Calculated properties

formula; space group; method; result
La6SnS4; Cmcm, No. 63; r²SCAN+rVV10; "resistivity–mean free path product along the worst axis 45.1 ×10⁻¹⁶ Ω m²; current spin polarisation P -21 %"
Ba5Te4I; Immm, No. 71; r²SCAN+rVV10; resistivity–mean free path product along the worst axis 63.9 ×10⁻¹⁶ Ω m²
Zr4MoCu3; P4/mmm, No. 123; DFT-r2SCAN; resistivity–mean free path product along the worst axis 30.4 ×10⁻¹⁶ Ω m²
Mg2NiIr3Ge4; P-4m2, No. 115; DFT-r2SCAN; resistivity–mean free path product along the worst axis 32.7 ×10⁻¹⁶ Ω m²
Rh4IrGa5; P4/mmm, No. 123; DFT-r2SCAN; resistivity–mean free path product along the worst axis 19.0 ×10⁻¹⁶ Ω m²
CaPdPt2B; P4/mmm, No. 123; DFT-r2SCAN; resistivity–mean free path product along the worst axis 17.5 ×10⁻¹⁶ Ω m²
Ga2Ti7O6; C2/m, No. 12; DFT-r2SCAN; resistivity–mean free path product along the worst axis 92.7 ×10⁻¹⁶ Ω m²
Sr3Ir2Ga3; Cmcm, No. 63; DFT-r2SCAN; resistivity–mean free path product along the worst axis 74.6 ×10⁻¹⁶ Ω m²
BaSrCa2Zn; P4/mmm, No. 123; DFT-r2SCAN; "resistivity–mean free path product along the worst axis 30.8 ×10⁻¹⁶ Ω m²; current spin polarisation P 40 %"
Y3Pd4Ga2; C2/m, No. 12; DFT-r2SCAN; resistivity–mean free path product along the worst axis 31.3 ×10⁻¹⁶ Ω m²
CePdAl3; I4mm; DFT-r2SCAN; resistivity–mean free path product along the worst axis 19.9 ×10⁻¹⁶ Ω m²
Ca2RhCu3Ge4; P-4m2; DFT-r2SCAN; resistivity–mean free path product along the worst axis 32.6 ×10⁻¹⁶ Ω m²
MgAu2Sn; Pm, No. 6; DFT-r2SCAN; resistivity–mean free path product along the worst axis 13.5 ×10⁻¹⁶ Ω m²
CaLa2Pd9; R-3m, No. 166; DFT-r2SCAN; resistivity–mean free path product along the worst axis 69.9 ×10⁻¹⁶ Ω m²
Sr2LaAg2; P4/mbm, No. 127; DFT-r2SCAN; resistivity–mean free path product along the worst axis 28.3 ×10⁻¹⁶ Ω m²
Zr3Zn2Al; P4/mmm; DFT-r2SCAN; resistivity–mean free path product along the worst axis 29.4 ×10⁻¹⁶ Ω m²